DFT results

r2SCAN predicts that NaSi6 (space group Cmcm) has a real part of the relative permittivity at 633 nm of 9.6 and an optical dielectric constant (imaginary part, 633 nm) of 4.1.

r2SCAN predicts that Y2ScCu2 (space group P4/mbm, #127) has a real part of the relative permittivity at 633 nm of -8.1 and an optical dielectric constant (imaginary part, 633 nm) of 10.

r2SCAN predicts that TaV5Mo2 (space group I4/mmm, #139) has a real part of the relative permittivity at 633 nm of -0.61 and an optical dielectric constant (imaginary part, 633 nm) of 25.

r2SCAN predicts that ScTiS (space group P4/nmm, #129) has a real part of the relative permittivity at 633 nm of 4.8 and an optical dielectric constant (imaginary part, 633 nm) of 12.

r2SCAN predicts that MgPdP (space group P21/m, #11) has a real part of the relative permittivity at 633 nm of 3.1 and an optical dielectric constant (imaginary part, 633 nm) of 6.5.

r2SCAN gives Y4NiGe8 (space group Pmm2) a real part of the relative permittivity at 633 nm of 0.29 and an optical dielectric constant (imaginary part, 633 nm) of 18.

r2SCAN+rVV10 gives PdRhTe4 (space group P2/m, #10) a real part of the relative permittivity at 633 nm of -6.5 and an optical dielectric constant (imaginary part, 633 nm) of 27.

r2SCAN gives La2CoAgN (space group P4/mmm) a real part of the relative permittivity at 633 nm of 0.81 and an optical dielectric constant (imaginary part, 633 nm) of 16.